compound; method; energy relative to the hcp structure [meV/atom]
fcc Ru; RPA@r2SCAN; 108.4